Calculated properties

## SnGeSi5C [I-4, tetragonal]
PBEsol results
elastic Debye temperature: 512.5 K

## La2Ir5B4 [Fmmm, orthorhombic], neutral boron vacancy, 33 atoms/cell
r2SCAN results
mean outward shift of the defect site's first shell of neighbours: 0.042 Å
largest shift of a host atom: 0.122 Å

## InSbO3(11-20) surface [R3m, rhombohedral], thickness t = 11.9 Å
LDA results
remark: doubtful: the cells may differ in a second way, such as a distortion that only some of them made, so their differences needn't come from the stated change
ionization potential: 7.00 eV

## monoclinic hafnia [P2_1/c, monoclinic], magnesium at the hafnium position, 1 in every 8 substituted
r²SCAN+D3(BJ) results
net spin moment of the cell: 2 μB
largest spin moment on one atom: 0.615 μB